Calculated properties

compound; symmetry; case; theory; remark; result
Ir2Pt; I4/mmm; (100) surface, film thickness 5.5 Å; DFT (r2SCAN); -; workfunction 5.20 eV
Mg4Rh3Cu; I4/mmm; -; DFT (r2SCAN); -; volume 14.8 Å³/atom
K2PdS2; Cmc21; (010) surface, film thickness 11.5 Å; AM05; doubtful: it includes the strain energy of another functional's geometry; specific surface energy 0.53 J/m2
FeTaTe3; P21/m; sheet, 1 layer; HSE06+D3(BJ); doubtful; workfunction 4.80 eV
orthorhombic perovskite zinc metagermanate; -; -; hybrid DFT (HSE06); -; computed Eg (direct) 4.003 eV
dicobalt germanide (Co2Ge); Pnma; -; SevenNet-l3i5 (machine-learned potential); -; volume 11.6 Å³/atom
Sc3Rh2PdGa3; P31m; -; MGGAC; -; density of states N(E) averaged over approximately EF ± 0.4 eV 0.643 states/eV per atom
BeHgGeSe4; I-4; neutral mercury vacancy (V_Hg), cell size N_atoms = 35; vdW-DF2; doubtful: the moment doesn't fit the electron count, so bands are partly filled on this k-mesh; "net spin magnetisation per cell 1.851 Bohr magnetons; max. atomic spin moment ms 0.187 Bohr magnetons"
CaLa2RhO6; R-3; -; DFT-PBEsol; -; magnetic moment 0.10 Bohr magnetons per atom
La3LuCr4C2Si4; Amm2; -; PET-OMat-S (machine-learned potential); -; "polycrystalline shear modulus in the Voigt-Reuss-Hill approximation 56.95 GPa; Hill Young's modulus EH 138.2 GPa; maximum zone-centre phonon frequency ω_max of the modelled cell 614.2 cm^-1; mixing energy relative to La2Cr2CSi2 and Lu2Cr2CSi2 in the I4/mmm structure 14.85 meV per atom; Voigt-Reuss-Hill Poisson ratio ν_VRH 0.213; polycrystalline longitudinal sound velocity 5.027 km s⁻¹"
Zr3AlN; Cmcm; hafnium atom occupying a zirconium lattice site (Hf_Zr) (14-fold site), site fraction 1/18; DFT-PBEsol; -; density of states N(E) averaged over approximately EF ± 0.4 eV 0.607 states/eV per atom
ReOCl4; I4; neutral oxygen vacancy (V_O), 30-atom supercell, elemental reference states; MACE-MPA-0 (machine-learned potential); doubtful: it includes the strain energy of another functional's geometry; formation energy 2.22 eV
WAl5; P6322; Ru substituting for Al (site 1 of 3), 1 in 40; hybrid DFT (HSE06); -; density of states N(E) averaged over approximately EF ± 0.4 eV 0.245 states/eV per atom
Pd3Se4; R-3m; tellurium atom occupying a selenium lattice site (Te_Se) (site 1 of 2), site fraction 1/16; rVV10; -; density of states N(E) averaged over approximately EF ± 0.4 eV 0.457 states/eV per atom
Na3Cu2SbO6; C2/m; gallium atom occupying a copper lattice site (Ga_Cu), site fraction 1/6; hybrid DFT (HSE06); not the ground state; "computed width of the largest electronic gap close to EF 2.746 eV; computed gap between the highest occupied and lowest unoccupied levels 0.000 eV; net spin magnetisation per cell 4 Bohr magnetons; max. atomic spin moment ms 0.707 Bohr magnetons"
Mn2TiS4; Cm; (010) surface, film thickness 4.8 Å; PBEsol+DMFT; -; "largest long-lived d-shell local moment in the paramagnetic state 3.177 Bohr magnetons; largest instantaneous d-shell moment m_inst 3.420 Bohr magnetons"